crystal	space group	system	theory	result
TaTiSe₂Te₂	P6̄m2	-	rev-vdW-DF2	mass density 7.272 g/cm³; mean nearest-neighbour (NN) spacing 2.695 Å; lattice constant a 3.537 Å; c-axis length 13.53 Å; mean bond length between the Ti site and its 6 nearest neighbours 2.764 Å
ordered Ge₀.₆₂₅Sn₀.₃₇₅	P3m1	-	BLYP+SOC	mean atomic volume 30.7 Å3/atom
W₂CuTi	R3m	same cell size and shape as TiCuAl₂	DFT (PBE)	DOS within ~0.2 eV of EF 1.141 states/eV per atom
ordered ZnS₀.₅Se₀.₅	R3m	-	DFT (PBEsol)	calculated band gap 1.42 eV